Simulation summary

r²SCAN gives YLa7 (Fm-3m, No. 225) an absorptive part of the interband relative permittivity at 3 eV of 7.9 and an absorptive part of the interband relative permittivity at 5 eV of 2.8.
r²SCAN predicts that RuFe2Ta (P4mm, No. 99) has an absorptive part of the interband relative permittivity at 0.5 eV of 37, an absorptive part of the interband relative permittivity at 0.75 eV of 47, an absorptive part of the interband relative permittivity at 1 eV of 63, an absorptive part of the interband relative permittivity at 1.25 eV of 38, an absorptive part of the interband relative permittivity at 1.5 eV of 35 and an absorptive part of the interband relative permittivity at 2 eV of 32.
r²SCAN gives Al2Pt7Ba3 (R-3m, No. 166) an absorptive part of the interband relative permittivity at 0.5 eV of 68, an absorptive part of the interband relative permittivity at 0.75 eV of 44, an absorptive part of the interband relative permittivity at 1 eV of 32, an absorptive part of the interband relative permittivity at 1.25 eV of 28, an absorptive part of the interband relative permittivity at 1.5 eV of 26 and an absorptive part of the interband relative permittivity at 2 eV of 18.
r²SCAN predicts that In7Mg2Sr3 (R-3m, No. 166) has an absorptive part of the interband relative permittivity at 3 eV of 9.4 and an absorptive part of the interband relative permittivity at 5 eV of 3.1.
r²SCAN predicts that In6Ni6Sr (Immm, No. 71) has an absorptive part of the interband relative permittivity at 3 eV of 13 and an absorptive part of the interband relative permittivity at 5 eV of 7.9.
r²SCAN predicts that TiMn3Ga2C2 (P3m1) has an absorptive part of the interband relative permittivity at 3 eV of 15 and an absorptive part of the interband relative permittivity at 5 eV of 14.
r²SCAN predicts that Sc2Cu2In (P42/mnm) has an absorptive part of the interband relative permittivity at 3 eV of 9.7 and an absorptive part of the interband relative permittivity at 5 eV of 8.2.
r²SCAN gives AuAgPdMg (F-43m, No. 216) an absorptive part of the interband relative permittivity at 3 eV of 7.1 and an absorptive part of the interband relative permittivity at 5 eV of 3.7.
r²SCAN gives NiMgGe2 (P4/nmm, No. 129) an absorptive part of the interband relative permittivity at 0.5 eV of 24, an absorptive part of the interband relative permittivity at 0.75 eV of 24, an absorptive part of the interband relative permittivity at 1 eV of 34, an absorptive part of the interband relative permittivity at 1.25 eV of 18, an absorptive part of the interband relative permittivity at 1.5 eV of 15 and an absorptive part of the interband relative permittivity at 2 eV of 18.
r²SCAN gives Zr2Ga2Al (Fdd2) an absorptive part of the interband relative permittivity at 0.5 eV of 45, an absorptive part of the interband relative permittivity at 0.75 eV of 31, an absorptive part of the interband relative permittivity at 1 eV of 24, an absorptive part of the interband relative permittivity at 1.25 eV of 24, an absorptive part of the interband relative permittivity at 1.5 eV of 24 and an absorptive part of the interband relative permittivity at 2 eV of 20.
r2SCAN+rVV10 gives La4YS4 (I4/m) an absorptive part of the interband relative permittivity at 3 eV of 4.6 and an absorptive part of the interband relative permittivity at 5 eV of 3.3.
r²SCAN predicts that Ni5B3 (I4/mcm) has an absorptive part of the interband relative permittivity at 0.5 eV of 83, an absorptive part of the interband relative permittivity at 0.75 eV of 54, an absorptive part of the interband relative permittivity at 1 eV of 52, an absorptive part of the interband relative permittivity at 1.25 eV of 38, an absorptive part of the interband relative permittivity at 1.5 eV of 30 and an absorptive part of the interband relative permittivity at 2 eV of 17.